First-principles data

r²SCAN gives SrAg5Bi3 (P-3) a crystallographic density Dx of 8.69 g cm⁻³, an energy relative to competing phases of 91 meV/atom, a cohesion energy of 2.70 eV atom⁻¹ and a total DOS at the Fermi energy of 0.16 per eV per atom. r2SCAN+rVV10 predicts that NaCd2InS4 (R32) has a crystallographic density Dx of 2.57 g cm⁻³, an energy relative to competing phases of 274 meV/atom and a cohesion energy of 3.02 eV atom⁻¹. r2SCAN+U gives Ni7Fe22O40 (P-1) a crystallographic density Dx of 5.16 g cm⁻³ and an energy relative to competing phases of 36 meV/atom. r²SCAN gives GaHf2O4 (R-3m) a crystallographic density Dx of 7.34 g cm⁻³, an energy relative to competing phases of 374 meV/atom, a cohesion energy of 6.73 eV atom⁻¹ and a total DOS at the Fermi energy of 0.13 per eV per atom. In the lab, CdGa2Te4 (defect chalcopyrite, I-4) shows a density of 5.77 g/cm³. optB86b-vdW gives cadmium gallium telluride (CdGa2Te4) (R-3m) a crystallographic density Dx of 5.68 g cm⁻³, an energy relative to competing phases of 86 meV/atom and a total DOS at the Fermi energy of 0.18 per eV per atom. r2SCAN+rVV10 predicts that FeScAlCrTe6 (Cm) has a crystallographic density Dx of 5.37 g cm⁻³, an energy relative to competing phases of 52 meV/atom and a cohesion energy of 3.75 eV atom⁻¹. r2SCAN+rVV10 predicts that GeV3OS4 (P-1) has a crystallographic density Dx of 4.14 g cm⁻³, an energy relative to competing phases of 79 meV/atom, a cohesion energy of 5.06 eV atom⁻¹ and a total DOS at the Fermi energy of 0.22 per eV per atom. r²SCAN predicts that antiperovskite Ca3SnO (Pm-3m) has a crystallographic density Dx of 3.79 g cm⁻³, an energy relative to competing phases of -60 meV/atom and a cohesion energy of 4.28 eV atom⁻¹. r2SCAN+rVV10 predicts that Sc2S5 (Fmmm) has a crystallographic density Dx of 2.51 g cm⁻³, an energy relative to competing phases of 222 meV/atom, a cohesion energy of 4.76 eV atom⁻¹ and a total DOS at the Fermi energy of 0.06 per eV per atom. In experiments on GeSe3 (amorphous), the density is 4.355 g/cm³ (293 K). r2SCAN+rVV10 predicts that GeSe3 (P-1) has a crystallographic density Dx of 4.36 g cm⁻³, an energy relative to competing phases of 76 meV/atom and a cohesion energy of 3.19 eV atom⁻¹. r²SCAN predicts that Zr3O (P-31m) has a crystallographic density Dx of 6.65 g cm⁻³, an energy relative to competing phases of 47 meV/atom, a cohesion energy of 6.45 eV atom⁻¹ and a total DOS at the Fermi energy of 0.69 per eV per atom. r2SCAN+rVV10 gives Ti2SiS5 (P-1) a crystallographic density Dx of 3.15 g cm⁻³, an energy relative to competing phases of 90 meV/atom and a cohesion energy of 4.99 eV atom⁻¹.